First-principles data

ensemble Monte Carlo (on r2SCAN's valleys corrected by HSE06) predicts that CuPt-ordered In0.5Ga0.5P (bands: hse06, direction: fastest, kelvin: 300, field: 20, length: 50) has a mean velocity of electrons over their first 50 nm at 20 kV/cm of 1.90 10⁷ cm/s and an electron mobility along the field by Monte Carlo of 3800 cm²/(V s).
ensemble Monte Carlo (on r2SCAN's valleys corrected by HSE06) gives HgIn2Se4 (I-42m, tetragonal) (bands: hse06, direction: fastest, kelvin: 300, field: 20, length: 50) a mean velocity of electrons over their first 50 nm at 20 kV/cm of 1.02 10⁷ cm/s and an electron mobility along the field by Monte Carlo of 740 cm²/(V s).